Simulation summary

compound  space group  case  theory  result
Al2NP(100) surface  P-4m2  8.9 Å film  PBEsol+D3  electron affinity χ 4.15 eV
ordered Cd0.8Hg0.2S  I-4m2  -  PBE  heat of formation -0.53 eV atom⁻¹
Ge5Si3  P3m1  Sb substituting for Ge (site 4 of 10), 3.33% Sb  PBEsol  unit cell dimension a 3.958 angstrom; c lattice constant 25.96 angstrom; average bond length at the dopant site (4 nearest neighbors) 2.608 angstrom; relative variation of the volume per atom 1.116 %
B1 LiCl(001) surface  -  7.7 Å film  PBE  valence band maximum below the vacuum level 7.01 eV